Simulation summary

harmonic phonons (r²SCAN, with PBEsol+U's Born charges) predicts that LiRuF6 [R-3] has a lowest zone-center optical phonon frequency from r2SCAN (imaginary modes shown as negative) of 103 cm⁻¹, a max. phonon frequency at q = 0 (r2SCAN, without NAC) of 663 cm⁻¹, a lowest cell-doubling phonon frequency (r2SCAN, negative if imaginary) of 66 cm⁻¹, a wavenumber of the largest imaginary mode at the r²SCAN level (written as negative, 0 if absent) of 0 cm⁻¹, a r²SCAN maximum phonon frequency ω_max of 724 cm⁻¹ and an average phonon frequency (r2SCAN) of 317 cm⁻¹.